Computed values

* MgCdCoAs₂O₈ (space group No. 1), under biaxial strain of +1.6% in the (001) plane, other dimensions fixed: AM05 magnetic moment 0.2 μB/atom
* Cs₅CoSeO₂ (space group No. 123): AM05+U+SOC magnetic moment 0.2 μB/atom